Computed values

* gas-phase reaction Rh(hfac)(C2H4)2 → Rh(C2H4)2 + hfac, hfac: hexafluoroacetylacetonato: ωB97M-V//PBE0-D3(BJ) in PySCF (remark: not checked against measurements; unsure, as CCSD(T) disagrees) bond dissociation enthalpy (BDE) at 298 K 387.5 kJ/mol
* the gas-phase protolysis Ru(EtCp)2 + CH3OH → Ru(CH3O)(EtCp) + EtCpH, EtCpH: 1-ethylcyclopentadiene: ωB97X-D3(BJ) r(Ru–C) of the reacting bond in the first reactant 2.16 Å, Ru–C Mayer bond order in the first reactant (reacting bond) 2.42, Hirshfeld partial charge on the Ru atom of the first reactant 0.30 e, second reactant's reacting H–O bond length 0.96 Å, second-reactant Mayer bond order for the H–O bond that undergoes reaction 0.98
* reaction Rh(Me-amd)* → Rh* + Me-amd* on Al/Rh-terminated RhAl(110), Me-amd: N,N'-dimethylacetamidinate: r²SCAN+rVV10//rev-vdW-DF2 (remark: the same calculation in rev-vdW-DF2 missed its lab check) activation barrier relative to the adsorbed reactant 0.06 eV
* alpha-Al2O3 in R-3c, Ge on Al's site next to interstitial H, charge 0, C3 symmetry, local vibrational mode: the highest of 2, mainly a stretch of Ge-H: RPBE at r²SCAN's lattice vibrational frequency in the harmonic approximation 2283 1/cm
* Mo(110)-(2×1) with 0.5 ML of O in threefold hollow sites, Hf atom (bonded to 4 Br, and to 2 O of the surface) of intact adsorbed HfBr4, adsorption density 0.89 nm⁻²: r²SCAN+rVV10 (remark: partly dissociated, with a bond stretched by over 18%) shortest Hf–Br bond 2.49 Å, Hf-Br bond length (max) 2.96 Å, smallest r(Hf–O) to a substrate atom 2.01 Å, longest Hf–O bond length to the surface 2.02 Å, height above the topmost non-hydrogen atom of the adsorbate-free surface 1.5 Å
* β-Si3N4(0001) with 6.0 OH and 6.0 NH per nm², reaction O-H* + HfCl4 → O-HfCl3* + HCl at a full inhibitor layer of (dimethylamino)trimethylsilane (bound by SiMe3(NMe2) + H* → SiC3H9* + C2H7N; 2.0 per nm²), less one molecule per cell,, 1.50 nm² cell: optB88-vdW//r²SCAN+rVV10 (remark: not checked against measurements; from a constrained structure, not a true saddle; the slab has a lower form) transition-state energy relative to the separated reactants -0.46 eV, activation energy from the adsorbed state 1.44 eV, change in transition-state energy due to the inhibitor (inhibited − uninhibited, most favorable site on each) -0.53 eV
* gas-phase reaction Mg(NCO)2 → Mg(NCO) + NCO: r²SCAN-D4//PBE0-D3(BJ) (remark: not checked against measurements) bond dissociation enthalpy (BDE) at 298 K 442.4 kJ/mol
* Ga₂LiPt in Fm-3m, cubic, no grain boundaries, completely diffuse surface scattering, orientation average: RPBE + a Boltzmann size-effect model (remark: not checked against measurements; its bulk resistivity comes from a calculation that missed its lab check) 295 K resistivity of a square nanowire, 5 nm × 5 nm cross-section 33.1 micro-ohm cm, 295 K resistivity of a square nanowire, 10 nm × 10 nm cross-section 21.9 micro-ohm cm, 295 K resistivity of a square nanowire, 20 nm × 20 nm cross-section 16.2 micro-ohm cm, 295 K resistivity of a square nanowire, 50 nm × 50 nm cross-section 13.0 micro-ohm cm
* MoBr4 adsorbed on Si-terminated hexagonal MoSi2(10-11): optB88-vdW//rev-vdW-DF2 (remark: the same calculation in rev-vdW-DF2 missed its lab check; the surface itself rearranges) adsorbate binding energy (negative = attractive) -3.12 eV, energy of formation from Mo(s), HBr(g) and H₂(g) -4.28 eV
* an adlayer of CN on Cu(111), 0.9 nm² cell: RPBE//rev-vdW-DF2 mean energy of formation per adspecies at a surface density of 1.1 nm⁻², relative to CH₄(g), NH₃(g) and H₂(g) 3.12 eV, mean energy of formation per adspecies at a surface density of 4.4 nm⁻², relative to CH₄(g), NH₃(g) and H₂(g) 3.22 eV, mean energy of formation per adspecies at a surface density of 5.5 nm⁻², relative to CH₄(g), NH₃(g) and H₂(g) 3.33 eV, mean energy of formation per adspecies at a surface density of 8.9 nm⁻², relative to CH₄(g), NH₃(g) and H₂(g) 3.55 eV, mean energy of formation per adspecies at a surface density of 10.0 nm⁻², relative to CH₄(g), NH₃(g) and H₂(g) 3.72 eV
* •N=Si2 center near the interface of Si₄O₅N₂ on Si(001), 4.6 Å into the amorphous Si4O5N2 from interface 2, total charge 0, reaction: N-H + H′2 → N-H′ + HH′: HSE06 + transition-state theory with a kT/h prefactor (remark: one path at one site in one model; not checked against measurements) log10(k_rev/s⁻¹) with zero-point energy correction at 125 °C -25.8, log10(k_rev/s⁻¹) with zero-point energy correction at 400 °C -9.7
* elementary step *IrCl(CO)₃ + *AlH₂ → *Ir(CO)₃ + *AlH₂Cl on the Ir(111) surface: r²SCAN+rVV10//rev-vdW-DF2 (remark: this method puts whole depositions too far uphill; a bond is so stretched that an adsorbate may be little more than its pieces) reaction energy at infinite separation of the adsorbed species -1.28 eV
* subsurface interstitial F under the Al-terminated γ-TiAl(110) surface, indices of the four-atom cell, 1.5 F atoms/nm², most stable site up to 2.15 Å deep: rev-vdW-DF2 Δz of F from the topmost clean-surface atoms (positive outward) -2.71 Å, d_min(F–Al) 1.87 Å, d_min(F–Ti) 2.16 Å, partial charge on F from Bader analysis -1.00 e
* gas-phase reaction SiH3OCH(CH2N(CH3)2)(CH3) → Hdmap + SiH2, Hdmap: 1-dimethylamino-2-propanol: transition-state theory on ωB97M-V//PBE0-D3(BJ) with Lindemann falloff (remark: this method missed its lab check on main-group rates; the saddle lies below the separated products) log10 of the rate constant in s⁻¹ at 300 °C in 100 Pa of N₂ -11.9
* C in Fd-3m, Mn on C's site, charge +1, 2 unpaired electrons, no free-carrier scattering, 1e20 defects/cm³: HSE06 (partly with r²SCAN force constants) + T-matrix and Boltzmann transport (remark: the same calculation in r2SCAN missed its lab check on dopants that give free carriers; leaves out scattering by the defect's spin or reorientation; from a small supercell, whose images affect the defect strongly) lattice thermal conductivity κL at room temperature in the mass-only approximation for defect scattering 756 W/m·K, LTC at room temperature with the defect modelled solely by changes in interatomic force constants 829 W/m·K
* SiO₂ (amorphous, 4.1 surface OH per nm²), surface O atom (bonded to H and Si, and to Al of the adsorbate; donating an H bond to O; 0.1 Å below the adsorbate-free surface's top heavy atom) beside intact adsorbed AlHMe2, adsorption density 0.69 nm⁻²: r²SCAN on r²SCAN+rVV10 geometries (remark: one small patch, and a learned potential made the glass; the surface is metastable, as it has a lower form; at best metastable, as a reacted form is lower) ground-state q_Bader(O) -1.57 e, Bader charge of O with the core hole (hole charge included) -0.92 e
* amorphous InGaZnO4 (cooled at 3 K/ps), O atom (bonded to 2 In and 1 Ga at 1.82 to 2.16 Å) (the higher in coupling of 2 such), defect-free, quenched sample 2: r²SCAN with semicore states (remark: such values missed their lab check; a learned potential made the glass) ¹⁷O quadrupolar coupling constant C_Q 5.30 MHz
* h-boron nitride in P6₃/mmc, hexagonal, H-for-N substitution: G0W0@r²SCAN + r²SCAN+rVV10 relaxation energies (remark: the host's gap may be too narrow; not converged with the cell's size; not checked against measurements) acceptor ionization energy (0/1-) 5.45 eV
* amorphous oxide with a metal composition of In:Ga:Zn = 1:4:1, Ga atom (bonded to 5 O; 3.98 Å from the defect) at interstitial H (charge +1; as a hydroxyl; nearest metals Ga at 2.5 Å, In at 2.7 Å, Ga at 2.8 Å, In at 3.1 Å and Ga at 3.2 Å): r2SCAN (remark: not checked against measurements; a learned potential made the glass; without the cell's charged background, about 0.2 eV higher per unit of positive charge; with the core hole its sign may differ) Ga 1s binding energy shift in the initial-state approximation, relative to the Ga mean in the pristine film -0.08 eV, initial-state Ga 1s core-level shift (CLS) from the same atom's binding energy in the pristine structure 0.34 eV
* isolated neutral Na–Te atom pair, lowest state found, referenced to the free atoms: scalar-relativistic CCSD(T) (remark: not checked against measurements) interaction potential at an internuclear distance of 0.25 Å 6293.0 eV, interaction potential at an internuclear distance of 0.3 Å 4177.2 eV, interaction potential at an internuclear distance of 0.35 Å 2917.3 eV, interaction potential at an internuclear distance of 0.45 Å 1497.5 eV, interaction potential at an internuclear distance of 0.5 Å 1103.3 eV, interaction potential at an internuclear distance of 0.6 Å 639.1 eV
* gaseous Co(C2H4), name: (ethylene)cobalt: ωB97X-D3(BJ) (remark: a ground state's spin is unsure) ZPVE 1.423 eV, lowest harmonic vibrational frequency 345 1/cm, largest harmonic wavenumber 3216 1/cm
* HfO₂(001) (monoclinic, clean surface), surface Hf atom (bonded to 5 O, and to Cl of the adsorbate; 0.8 Å below the adsorbate-free surface's top heavy atom; Hf-O 1.98 to 2.53 Å, Hf-adsorbate Cl 2.57 Å) beside reacted BCl3 (split into BCl2 (on Hf and O) and Cl (on Hf)), adsorption density 0.95 nm⁻²: PBEsol ΔSCF on r²SCAN+rVV10 geometries (remark: its lab check passed, but had no case like this; the surface is metastable, as it has a lower form; its calibration, in a metal, may not carry over; other products may be lower; less sure for a transition metal in a compound) Hf 4f7/2 XPS binding energy referred to the vacuum level of the surface before adsorption and calibrated to a single measured peak 21.65 eV
* anatase TiO2 with 2 Ge for Ti in 8 formula units, one quasi-random cell, stress-free, space group C2/m: r²SCAN+rVV10 (remark: not checked against measurements) shortest unit-cell edge 3.741 Å, median of the lattice constants a, b and c 3.754 Å, length of the longest unit-cell vector 9.490 Å, volume per f.u. 33.31 Å^3, Δr_max from ideal atomic positions 0.10 Å
* amorphous Al₂O₃ film on a monolayer of MoS₂, mean line of the regular Mo atoms inside the monolayer MoS2 in a stack: HSE06 ΔSCF on HSE06+D3(BJ) geometries (remark: one small model of the interface) core-level Mo 3d5/2 binding energy (from the valence band maximum of monolayer MoS2, calibrated to one measured line) 228.38 eV